Simulation summary

ordered In0.5Al0.5S in C2/m, No. 12 by DFT-LDA → E_form -0.91 eV/atom
As2 Ni7 Te1 in I4/mmm, No. 139 by DFT-LDA (remark: doubtful: it includes the strain energy of another functional's geometry) → E_form -0.10 eV/atom